First-principles data

| crystal | symmetry | system | method | remark | result |
|---|---|---|---|---|---|
| CaSn2Bi2 | #63 | - | HSE06 | doubtful | average DOS within approximately ±0.2 eV of the Fermi level 0.301 states/eV per atom |
| Sn3Ge2S2Se8 | #8 | two-dimensional structure, 2 layers thick | HSE06+D3 | - | cleavage energy E_cl 0.24 J/m² |
| (110)-oriented TiIr8 surface | #139 | film thickness 23.0 Å | PBEsol | - | average DOS within approximately ±0.2 eV of the Fermi level 1.100 states/eV per atom |
| Pb7Se4Te3 | #8 | P_Se center (site 2 of 4), 1 of 12 replaced | HSE06 | doubtful: it includes the strain energy of another functional's geometry | substitution energy 2.04 eV |
| Au4Sn2Sb | P21/m | Ag substituting for Au (7-fold site), 1 in 16 | PBEsol | - | average DOS within approximately ±0.4 eV of the Fermi level 0.419 states/eV per atom |
| PdSeI2 | #2 | - | PBEsol | - | mean atomic volume 28.2 Å³ per atom |
| (110)-oriented CsRbTe3 surface | #36 | film thickness 6.8 Å | r2SCAN | - | E_vac − E_CBM 2.62 eV |
| (10-10)-oriented Hf2IrAl3 surface | #194 | film thickness 4.5 Å | LDA | - | work function Φ 3.57 eV |
| Pd4In3 | #148 | Ag_In center, 1 of 12 replaced | PBEsol | - | average DOS within approximately ±0.4 eV of the Fermi level 0.394 states/eV per atom |
| (001)-oriented SrIr4In6 surface | #121 | film thickness 5.0 Å | optB88-vdW | - | average DOS within approximately ±0.2 eV of the Fermi level 0.949 states/eV per atom |
| (11-20)-oriented RuCo2Ni surface | #160 | film thickness 6.3 Å | PET-OMat-S (machine-learned potential) | - | surface energy per unit area 2.40 J/m² |
| ZrV3Mo2N6 | #156 | - | revTPSS | - | average DOS within approximately ±0.4 eV of the Fermi level 0.513 states/eV per atom |
| Y6Ga2SeS11 | Cm | - | r2SCAN | - | formation enthalpy -2.02 eV atom⁻¹ |
| CoGe2 | #225 | - | SOGGA11 | - | average DOS within approximately ±0.4 eV of the Fermi level 0.566 states/eV per atom |
| Na3Ca3AlSb4 | #186 | V_Na^{0} center, vs. pure elements, 44 atoms/cell | SOGGA | doubtful | defect formation energy 1.30 eV |
| rutile-type RuO2 | - | Rh_Ru center, 1 of 8 replaced | r2SCAN | - | substitution energy 0.41 eV |
| (110)-oriented Ba2YOsO6 surface | #225 | film thickness 8.8 Å | PBEsol | not the ground state; doubtful | surface energy per unit area 1.37 J/m² |
| Hf4CN2 | #1 | - | PBEsol | - | formation enthalpy -1.38 eV atom⁻¹ |
| Sr2CoReO6 | #14 | Cl_O center (site 1 of 3), 1 of 24 replaced | PBEsol | not the ground state | net spin magnetic moment per cell 7 μ_B; maximum local spin moment 2.228 μ_B |
| (10-10)-oriented Ni3Cu5In4 surface | #164 | film thickness 11.1 Å | r2SCAN | - | calculated E_gap 0.00 eV |
| Bi3NbO7 | C2221 | neutral O vacancy (site 3 of 5), 44-atom cell, from the pure elements | r2SCAN | - | defect formation energy 3.40 eV |
| (010)-oriented gamma-CsPbI3 surface | #62 | film thickness 9.5 Å | LDA | - | E_vac − E_CBM 3.22 eV |
| Ti2MoRu | P4/mmm | neutral Mo vacancy, 32-atom cell | v2-sregTM | - | average DOS within approximately ±0.4 eV of the Fermi level 0.937 states/eV per atom |
| KOsF6 | R-3 | (11-20) surface, 11.3 Å film | vdW-DF-C09 | - | E_vac − E_CBM 6.13 eV |
| (010)-oriented Zr2CoSi2 surface | #12 | film thickness 5.8 Å | r2SCAN | - | average DOS within approximately ±0.2 eV of the Fermi level 0.856 states/eV per atom |
| (110)-oriented Pt8Pd surface | #139 | film thickness 5.9 Å | r²SCAN+SOC | - | average DOS within approximately ±0.2 eV of the Fermi level 1.672 states/eV per atom |
| La3ZnAl3Si2 | #189 | - | r2SCAN | - | a-axis lattice constant 7.300 Å; cell length c 4.392 Å; ρ_calc 5.073 g cm⁻³; average nearest-neighbor distance ⟨d_NN⟩ 2.859 Å; separation of the closest pair of atoms 2.783 Å |
| InAl2Ga2Sb5 | #44 | - | LDA | - | mean atomic volume 28.9 Å³ per atom |
| LiSeAsS | Cm | - | HSE06 | - | calculated maximum bandgap in the neighbourhood of the Fermi energy 0.915 eV; calculated E_gap (HOMO-LUMO) 0.915 eV |
| FrNiBr3 | P63/mmc | neutral Fr vacancy, 30-atom cell | HSE06 | - | calculated maximum bandgap in the neighbourhood of the Fermi energy 3.207 eV; calculated E_gap (HOMO-LUMO) 0.000 eV; net spin magnetic moment per cell 11 μ_B; maximum local spin moment 1.602 μ_B |
| Ba2Ag4SnGe3 | #115 | V_Ge^{0} center (5-fold site), vs. pure elements, 30 atoms/cell | PBEsol | doubtful | defect formation energy 1.45 eV |
| CaMgMo2O8 | #89 | - | rSCAN | doubtful | hole effective mass (harmonic mean over directions) 1.820 m0 |